DFT results

InAs, In-site Er, under the most favourable growth conditions for the dopant, Δμ_Er = -3.56 eV and Δμ_In = -0.72 eV relative to the elemental phases; r2SCAN+rVV10 with HSE06 band edges (remark: the guest's 4f shell is frozen; not checked against measurements); formation energy with Fermi level at valence band top (charge 0): 1.62 eV; formation energy with Fermi level in mid gap: 1.62 eV
gas-phase dissociation Si(SiMe3)Cl3⁺ → SiCl3 + SiMe3⁺; ωB97M-V//ωB97X-D3(BJ) (remark: not checked against measurements); dissociation energy at 0 K: 0.83 eV
(0001)-oriented wurtzite Ga₀.₆₇Sc₀.₃₃N between short-circuited titanium-terminated TiN(111) electrodes, rock-salt TiN contacts strained to fit a film 8 cation layers thick, ordered alloy with the less common cation in zigzag chains, single polarization domain; LDA on r2SCAN+rVV10 geometries (remark: the same calculation in r2SCAN+rVV10 missed its lab check; an interface reacted; includes any change in the interface's bonding); change in the electron barrier on polarization switching (pointing away from the electrode minus toward it): 0.67 eV
the gas-phase reaction Ti(NH2)3(NMe2) → Ti(NH2)2(NMe2) + NH2; a collision-limit estimate on ωB97M(2)//PBE0-D3(BJ) (remark: not checked against measurements); log10 of an upper bound on the high-pressure rate constant in s⁻¹ (200 °C): -22.2; log10 of an upper bound on the high-pressure rate constant in s⁻¹ (300 °C): -15.2; log10 of an upper bound on the high-pressure rate constant in s⁻¹ (400 °C): -10.3
dissociative electron capture by gaseous C₂F₆ to give C₂F₅ + F⁻, parent molecule: hexafluoroethane; PBE0-D3(BJ)//ωB97X-D3(BJ) (remark: not checked against measurements); thermochemical threshold energy at 0 K: 1.96 eV
monoclinic InGaZnO₄ in P2/m, No. 10, W–vacancy complex (W_In–V_Zn), Ga and Zn ordered in rows, charge +2, spin 1/2, on the In site with 6 O at a mean 2.19 Å, about C1 symmetry, nucleus: Zn with 4 O at 1.97 to 2.00 Å, 2.0 Å from the atom with the most spin; r2SCAN on HSE06 geometries (remark: not fully relaxed; the isotropic part lacks core polarization); isotropic ⁶⁷Zn hyperfine coupling a: -17.0 MHz; axial ⁶⁷Zn hyperfine coupling b (A∥ = a + 2b): -1.48 MHz
ZrCl adsorbed on Si-terminated ZrSi2(021) (axes c < a < b); rev-vdW-DF2; net Bader charge on the adsorbate: 0.79 e; work function change on adsorption (one adsorbate per 0.92 nm²): 0.38 eV; highest harmonic wavenumber of the adsorbate: 375 cm-1
gaseous CF2CCHC(CF2)OH; PBE0-D3(BJ); O-H distance: 0.96 Å; C-O distance: 1.35 Å; shortest C-C distance: 1.290 Å; longest C-C distance: 1.44 Å; C-H distance: 1.09 Å; shortest C-F distance: 1.300 Å
dissociation of gas-phase BH₂⁺ into BH⁺ and H; ωB97M-V//ωB97X-D3(BJ) (remark: not checked against measurements); dissociation energy at 0 K: 5.04 eV
tetragonal ZrNi₂Si₂ in I4/mmm, No. 139; TASK (remark: not checked against measurements); Fermi surface area summed over both spins: 31.4 Å⁻²; mean Fermi velocity: 5.97 ×10⁵ m/s; density of states at the Fermi level: 0.479 states/(eV atom)
a shorted capacitor of wurtzite AlN (0001) between Ti-ended TiN(111) electrodes, 10 cation planes thick, rock-salt TiN strained to fit the film, abrupt single-domain model, at the interface that the polarization points toward; r2SCAN+rVV10 (remark: not checked against measurements; the film reconstructed here); areal density of contacts from the film's Al to the electrode's Ti: 36.0 per nm²; shortest length of contacts from the film's Al to the electrode's Ti: 2.88 Å; mean length of contacts from the film's Al to the electrode's Ti: 2.88 Å
adsorbate-free β-Si₃N₄(0001), etch step CCl4(g) → CCl3 (near the surface, with no covalent bond to it) + Cl (on 1 Si), where the CCl3 is held as a cation (CCl4 breaking its C-Cl bond), simulation box with 1.50 nm² in-plane area; r2SCAN+rVV10 (remark: the surface is metastable, as it has a lower form); highest occupied level of the slab (before the step, relative to vacuum): -6.21 eV; lowest unoccupied level of the slab (before the step, relative to vacuum): -3.34 eV; change in the cell's outward dipole (with the products adsorbed, from the surface before the step): 0.60 e Å
wz-Zn₀.₆₇Mg₀.₃₃O with Zr and compensating vacancies on 4.17% and 4.17% of the cation lattice sites, respectively, cell and ions relaxed to zero stress, single Zn₂₈Mg₁₆Zr₂O₄₈ SQS cell; DFT (LDA) (remark: the same calculation in r2SCAN+rVV10 missed its lab check); optical permittivity perpendicular to c: 3.91; optical permittivity along c: 4.03
HF/TiO₂(110) (rutile, 7.8 molecules nm⁻² adsorbed on the clean surface), reaction HF(g) → HF(surface, split or whole), periodic surface cell, 1.15 nm² in area; RPBE//r2SCAN+rVV10 (remark: not checked against measurements; a rebuilt layer, which a real surface needn't reach; sensitive to the slab's thickness); mean reaction energy (from zero up to this coverage): -0.63 eV; mean reaction energy (from 5.2 per nm² up to this coverage): -0.22 eV
amorphous In-Ga-Zn oxide (In:Ga:Zn = 4:1:1), O atom (bonded to 1 In and 2 Ga; 3.27 Å from the defect) at interstitial H (charge -1; as a hydroxyl; nearest metals Zn at 2.5 Å, In at 2.8 Å, In at 2.8 Å, Ga at 3.0 Å and Ga at 3.1 Å); DFT-r2SCAN (remark: not checked against measurements; a learned potential made the glass; it may ionize in a larger cell; metals trap two of the electrons, and in HSE06 such forms are almost never as stable as charge +1; without the cell's charged background, about 0.2 eV higher per unit of positive charge; with the core hole its sign may differ); initial-state O 1s binding-energy shift (relative to its element's mean in the defect-free film): 0.19 eV; initial-state O 1s binding-energy shift (relative to the same atom without the defect): 0.04 eV
In-Ga-Zn oxide (amorphous, 1:1:4 metal atomic ratio), O atom (of a hydroxyl; neighbours Zn at 2.06 Å (which has 5 O), In at 2.12 Å (6 O); H at 0.971 Å; 0.97 Å from the defect) at interstitial H (charge -1; as a hydroxyl; nearest metals In at 2.4 Å, Zn at 2.5 Å, In at 2.6 Å, Zn at 2.6 Å and Ga at 3.5 Å); LAK ΔSCF on r2SCAN geometries (remark: a learned potential made the glass; it may ionize in a larger cell; metals trap two of the electrons, and in HSE06 such forms are almost never as stable as charge +1; without the cell's charged background, about 0.2 eV higher per unit of positive charge); core-level O 1s binding-energy shift (relative to its element's mean in the defect-free film): 0.35 eV
In-Ga-Zn oxide (amorphous, 5:1:3 metal atomic ratio), O atom (bonded to 2 In, 1 Ga and 1 Zn; 3.37 Å from the defect) at interstitial H (charge +1; as a hydroxyl; nearest metals In at 2.3 Å, In at 2.5 Å, In at 2.6 Å, Ga at 2.6 Å and In at 3.2 Å); HSE06 on r2SCAN geometries (remark: such values missed their lab check; a learned potential made the glass); quadrupole coupling C_Q of ¹⁷O: 4.27 MHz
a Ga dangling bond (backed by three N) near the interface of Si3N4 on the polar faces of Al0.25Ga0.75N, 0.6 Å into the Al0.25Ga0.75N from interface 1, the metal face, (0001), of Al0.25Ga0.75N against Si3N4, total charge 0, reaction: Ga-H + HF → Ga-F + H2; RPBE (remark: one path at one site in one model; the bonds that change differ from those named; a doubtful saddle; no saddle lies above both ends; not checked against measurements); energy of the transition state relative to the neutral passivated site alone and HF in the gas: 2.64 eV
aqueous cleavage of the Si-O bond of Si(OH)2-O in the ring Si(OH)2O(Si(OH)2O)3 (a cluster model of SiO2) by HF with H3O⁺, explicit solvation by 3 extra waters, 1 molar etchant in preassociated form, associative channel; r2SCAN-D4/SMD//B3LYP-D4 (remark: this method missed its lab check); Gibbs energy of the product complex relative to the separated reactants (25 °C): -10.2 kJ/mol
alpha-Sb₂Te₃, interstitial Zn (Znᵢ); r2SCAN+rVV10 with HSE06 band edges + a hydrogenic model with r2SCAN's band mass (remark: an unsure finite-size correction; a lower state may be missing; spin-orbit coupling matters here, and is left out; this method missed its lab check); transition level above valence band (+2/+1): 0.43 eV; transition level below conduction band (+2/+1): 0.00 eV; transition level above valence band (+1/0): 0.43 eV; transition level below conduction band (+1/0): 0.00 eV
gaseous TiCl3(OEt)⁻, doublet, anion of: trichloro(ethoxo)titanium; ωB97X-D3(BJ); zero-point energy: 2.009 eV
COOH on Br-precovered Mo(110) (5.3 Br/nm²), slab area 1.12 × 10⁻¹⁴ cm² per cell; RPBE//rev-vdW-DF2 (remark: the same calculation in rev-vdW-DF2 missed its lab check on clean surfaces; the layer rearranges into a higher form than its reference, and a lower one may exist); formation energy (against H2O(g), CH4(g) and H2(g)): 2.12 eV; change in adsorption energy from the clean surface (positive if weaker): 0.58 eV
the reaction SiHBr2* → SiHBr* + Br* on Si-terminated TaSi2(10-12); harmonic transition-state theory on RPBE//rev-vdW-DF2 (remark: no saddle was found on the path); log10 of the forward rate constant in s⁻¹ (200 °C): 11.4; log10 of the forward rate constant in s⁻¹ (300 °C): 11.8; log10 of the forward rate constant in s⁻¹ (400 °C): 12.1
In-Ga-Zn oxide (amorphous, 10:1:1 metal atomic ratio), O atom (neighbours Ga at 1.84 Å (which has 4 O), In at 2.08 Å (5 O), In at 2.13 Å (5 O)), quenched, defect-free, sample ID 1, 1 eV broadening applied, energy calibrant: measured ZnO peak; LAK with a full core hole on r2SCAN geometries (remark: such values missed their lab check; a learned potential made the glass); onset of the O K-edge absorption (where the cross-section reaches 0.25 Mb): 531.62 eV; centroid of the O K-edge absorption (over 528 to 548 eV): 538.53 eV; peak energy of the O K-edge absorption (1st of 2 peaks): 533.9 eV; peak energy of the O K-edge absorption (2nd of 2 peaks): 540.0 eV